Computed values

Within TASK, Rb5Cl4I (I4/mmm) is found to have a hole conductivity effective mass (directional harmonic mean) of 1.325 m₀.
An isolated sheet of WMoSSe3 (P2/m) (2 layers) was studied in HISS, where its calculated smallest direct gap equals 1.970 eV.
Hf4Zr8Ag3Au (I4/mmm) was studied in r2SCAN, where its mass per unit volume equals 9.564 g/cm³, its nearest-neighbor distance averaged over all atoms equals 3.044 angstrom, its lattice parameter a equals 6.394 angstrom, its lattice parameter c equals 16.69 angstrom, its mean Ag–neighbor distance (12 nearest neighbors) equals 3.081 angstrom and its mean Au–neighbor distance (12 nearest neighbors) equals 3.075 angstrom.
Within MACE-MPA-0 (machine-learned potential), BiTeS2O (P4/nmm) is found to have a heat of formation of -0.51 eV per atom.
Within LDA, Sn2Ni4SeS5 (Cm) is found to have a calculated E_g of 0.00 eV.
Yttrium replacing vanadium in L12 VRh3 (1 in 8) was studied in r2SCAN+SOC, where its DOS within ~0.4 eV of E_F equals 0.698 states/eV per atom.
Within MVS, a thin (001)-oriented layer of YPt4Ge (about 14 Å thick (on the ordered crystal's own axes), with La for the outermost Y) is found to have a DOS within ~0.2 eV of E_F of 0.369 states/eV per atom.
A neutral vacant palladium site (13-fold site) in Pd5Al2 (P-1) (28-atom cell, Al-rich) was studied in PBEsol, where its formation energy equals 0.79 eV.
HfAu5 (Cmmm) was studied in SevenNet-l3i5 (machine-learned potential), where its bulk modulus B_0 equals 139 GPa.
Within PBEsol+DMFT, CoPdNi4 (C2/m) is found to have a largest local d moment surviving at long times in the paramagnet of 1.503 μ_B, a maximum equal-time d-shell moment of 1.840 μ_B and a quasiparticle mass enhancement factor m*/m_b of 2.983.
Within PBEsol, VCr (Fd-3m) is found to have a heat of formation of -0.06 eV per atom.
WMo2S6 (Cm) was studied in mBEEF, where its calculated E_g equals 1.03 eV.